- α-cristobalite SiO2(101) with 4.9 single silanols per nm², reaction O-SiH(NMe2)(OH)* + H2O → O-SiH(OH)2* + HNMe2 (co-reactant's ligand exchange; following O-H* + SiH(NMe2)3 → O-SiH(NMe2)2* + HNMe2 and then O-SiH(NMe2)2* + H2O → O-SiH(NMe2)(OH)* + HNMe2; the grafted Si is bonded to one O of the surface), 1.63 nm² cell: HSE06-D3(BJ)//r2SCAN+rVV10 with a CCSD(T) cluster correction (remark: not checked against measurements) adsorption energy prior to reaction (negative values indicate binding) -0.84 eV, overall reaction energy ΔE (isolated reactants → isolated products) 0.02 eV
- (111)-oriented germanium in which every top surface atom carries one H atom, etch step (*Ge)GeI3 + H(g) → *Ge• + GeHI3(g) (H• breaking the last Ge-Ge back bond), 1.25 nm² slab model: r2SCAN+rVV10 (remark: not checked against measurements) pre-reaction adsorption energy (negative = favorable) -0.09 eV
- (100) silicon with a 2×1 dimer reconstruction and every dimer atom singly F-terminated, etch step (*Si)2(*SiF)SiF + Cl2(g) → (*Si)2SiClF + *SiClF (Cl2 breaking the Si-Si dimer bond), 1.18 nm² slab model: HSE06-D3(BJ)//r2SCAN+rVV10 with a ωB97M-V cluster correction (remark: not checked against measurements) pre-reaction adsorption energy (negative = favorable) -0.20 eV
- β-Si3N4(0001) with surface densities of 6.0 NH2/nm² and 6.0 NH/nm², etch step (*N)SiF3 + HF(g) → *NH + SiF4(g) (HF breaking the last Si-N back bond; once the site has reacted with 2 HF; the site also has a dative bond), A = 1.50 nm² per surface cell: rev-vdW-DF2//r2SCAN+rVV10 (remark: not checked against measurements; other bonds change too; the reference surface relaxed to a lower form) pre-reaction adsorption energy, negative for a bound state -0.76 eV, overall reaction energy, separated reactants to separated products -0.62 eV